Computed values

According to r2SCAN, the (001) facet of orthorhombic cesium perrhenate (O-terminated, with O and Re beneath, from the bulk band edges) has an IP of 8.09 eV.